compound, symmetry, system, theory, remark, result
IrNiCuAl, F-43m, "(110) surface, 4.1 Å film", r²SCAN, -, mean nearest-neighbor separation 2.467 Å; z_max − z_min of the slab's atomic positions 2.376 Å; smallest interatomic separation 2.435 Å
Sn₂Ge₇Si₃, No. 8, "Bi substitutional on Sn (BiSn) (next to 3 Ge and 1 Si), site fraction 1/6", LDA, doubtful: it includes the strain energy of another functional's geometry, substitution energy E_sub 0.92 eV
AgGaSTe, I212121, "Bi substituting for Te, 1 in 8", HSE06, doubtful: it includes the strain energy of another functional's geometry, substitution energy E_sub 1.81 eV
cubic antiperovskite Ba₃SnO, -, "Si substitutional on Sn (SiSn), site fraction 1/7", HSE06, -, calculated highest occupied to lowest unoccupied eigenvalue gap 0.000 eV